Simulation summary

Crystal & Space group & Functional & Result \\
\hline
monoclinic BaSe2O5 (barium diselenite) & C2/c & r2SCAN+rVV10 & hole DOS effective mass 3.2 m_e; effective valence band density of states (300 K) 1.4e+20 per cm³; energy separation between the two highest valence bands 0.38 eV \\
SnSbF5 & Pbcm & r2SCAN+rVV10 & hole DOS effective mass 4.5 m_e; effective valence band density of states (300 K) 2.4e+20 per cm³; energy separation between the two highest valence bands 0.00 eV \\
monoclinic SnSrBr4 & P2/m & r2SCAN+rVV10 & hole DOS effective mass 2.4 m_e; effective valence band density of states (300 K) 9.5e+19 per cm³; energy separation between the two highest valence bands 1.34 eV \\
triclinic Tl2HAsO4 & P1 & r2SCAN meta-GGA & hole DOS effective mass 1.2 m_e; effective valence band density of states (300 K) 3.4e+19 per cm³; energy separation between the two highest valence bands 1.26 eV \\
ZnGeF4 & P-1 & r2SCAN+rVV10 & hole DOS effective mass 3.7 m_e; effective valence band density of states (300 K) 1.8e+20 per cm³; energy separation between the two highest valence bands 0.78 eV \\
triclinic C10H8N2O6V2Zn & P-1 & r2SCAN+rVV10 & hole DOS effective mass 7.1 m_e; effective valence band density of states (300 K) 4.7e+20 per cm³; energy separation between the two highest valence bands 0.10 eV \\
monoclinic IrBr3 (iridium(III) bromide) & C2/m & r2SCAN+rVV10 & hole DOS effective mass 1.8 m_e; effective valence band density of states (300 K) 6.2e+19 per cm³; energy separation between the two highest valence bands 0.14 eV \\
monoclinic ZrAgCl5 & C2/c & r2SCAN+rVV10 & hole DOS effective mass 9.8 m_e; effective valence band density of states (300 K) 7.7e+20 per cm³; energy separation between the two highest valence bands 0.06 eV \\
monoclinic GeN2I2 & C2/m & r2SCAN+rVV10 & hole DOS effective mass 7.0 m_e; effective valence band density of states (300 K) 4.6e+20 per cm³; energy separation between the two highest valence bands 0.84 eV \\
orthorhombic FeOCl (iron oxychloride) & Pmmn & r2SCAN+U+rVV10 & hole DOS effective mass 2.5 m_e; effective valence band density of states (300 K) 9.9e+19 per cm³; VB1–VB2 splitting in the spin channel of the VBM 0.06 eV \\
monoclinic ZrGeCl6 & C2/m & r2SCAN+rVV10 & hole DOS effective mass 1.1 m_e; effective valence band density of states (300 K) 3e+19 per cm³; energy separation between the two highest valence bands 1.20 eV \\
monoclinic YGdBr6 & C2 & r2SCAN+rVV10 & hole DOS effective mass 1.4 m_e; effective valence band density of states (300 K) 4.3e+19 per cm³; VB1–VB2 splitting in the spin channel of the VBM 0.14 eV; energy separation between the spin-up and spin-down valence-band maxima 0.10 eV \\
ScInBr4 & C2/m & r2SCAN+rVV10 & hole DOS effective mass 1.9 m_e; effective valence band density of states (300 K) 6.6e+19 per cm³; energy separation between the two highest valence bands 0.94 eV \\
orthorhombic C8H6Br2CdN4 & Cmcm & r2SCAN+rVV10 & hole DOS effective mass 3.7 m_e; effective valence band density of states (300 K) 1.8e+20 per cm³; energy separation between the two highest valence bands 0.08 eV \\
monoclinic Sc2Gd2BI5 & C2/m & r2SCAN+rVV10 & hole DOS effective mass 1.8 m_e; effective valence band density of states (300 K) 6.1e+19 per cm³; VB1–VB2 splitting in the spin channel of the VBM 0.02 eV \\
InCl5 & P2/m & r2SCAN+rVV10 & hole DOS effective mass 17 m_e; effective valence band density of states (300 K) 1.7e+21 per cm³; energy separation between the two highest valence bands 0.00 eV \\
monoclinic HfP2S8 & C2/m & r2SCAN+rVV10 & hole DOS effective mass 2.1 m_e; effective valence band density of states (300 K) 7.6e+19 per cm³; energy separation between the two highest valence bands 0.39 eV \\
CdIn2Cl2F2 & C2/m & r2SCAN+rVV10 & hole DOS effective mass 2.9 m_e; effective valence band density of states (300 K) 1.2e+20 per cm³; energy separation between the two highest valence bands 0.55 eV \\
PbIn2I2Br2 & C2/m & r2SCAN+rVV10 & hole DOS effective mass 2.4 m_e; effective valence band density of states (300 K) 9.1e+19 per cm³; energy separation between the two highest valence bands 0.61 eV \\
C7H8KNO3 & P21/c & r2SCAN+rVV10 & hole DOS effective mass 13 m_e; effective valence band density of states (300 K) 1.2e+21 per cm³; energy separation between the two highest valence bands 0.00 eV \\
monoclinic SbAsO4 & P2_1/m & r2SCAN+rVV10 & hole DOS effective mass 2.6 m_e; effective valence band density of states (300 K) 1e+20 per cm³; energy separation between the two highest valence bands 0.00 eV \\
monoclinic C5H10Ag2N4S2 & P2/c & r2SCAN+rVV10 & hole DOS effective mass 9.0 m_e; effective valence band density of states (300 K) 6.7e+20 per cm³; energy separation between the two highest valence bands 0.00 eV \\
monoclinic MgAsS3 & C2/m & r2SCAN+rVV10 & hole DOS effective mass 4.5 m_e; effective valence band density of states (300 K) 2.4e+20 per cm³; energy separation between the two highest valence bands 0.02 eV \\
monoclinic MoOF3 (molybdenum oxytrifluoride) & Cm & r2SCAN+U+rVV10 & hole DOS effective mass 14 m_e; effective valence band density of states (300 K) 1.3e+21 per cm³; VB1–VB2 splitting in the spin channel of the VBM 0.68 eV \\
orthorhombic OsOF3 & Cmcm & r2SCAN+rVV10 & hole DOS effective mass 4.5 m_e; effective valence band density of states (300 K) 2.4e+20 per cm³; VB1–VB2 splitting in the spin channel of the VBM 0.00 eV \\
Pt2TeSe3 & C2/m & r2SCAN+rVV10 & hole DOS effective mass 2.1 m_e; effective valence band density of states (300 K) 7.5e+19 per cm³; energy separation between the two highest valence bands 0.28 eV \\
monoclinic Ge(SO4)2·2H2O & P2_1/c & r2SCAN+rVV10 & hole DOS effective mass 7.3 m_e; effective valence band density of states (300 K) 5e+20 per cm³; energy separation between the two highest valence bands 0.00 eV \\
AgBr5 & P21/m & r2SCAN+rVV10 & hole DOS effective mass 2.2 m_e; effective valence band density of states (300 K) 8.2e+19 per cm³; energy separation between the two highest valence bands 0.10 eV \\
monoclinic LiMn3Al2O12H6 & C2/m & r2SCAN+U+rVV10 & hole DOS effective mass 19 m_e; effective valence band density of states (300 K) 2.1e+21 per cm³; VB1–VB2 splitting in the spin channel of the VBM 1.18 eV \\
HoSbBr6 & C2 & r2SCAN+rVV10 & hole DOS effective mass 3.9 m_e; effective valence band density of states (300 K) 1.9e+20 per cm³; energy separation between the two highest valence bands 0.76 eV \\
BiAuO3 & Pnma & r2SCAN+rVV10 & hole DOS effective mass 16 m_e; effective valence band density of states (300 K) 1.7e+21 per cm³; energy separation between the two highest valence bands 0.00 eV \\
C6H7BrN2O3Pb & P21/c & r2SCAN+rVV10 & hole DOS effective mass 1.6 m_e; effective valence band density of states (300 K) 5.1e+19 per cm³; energy separation between the two highest valence bands 0.00 eV \\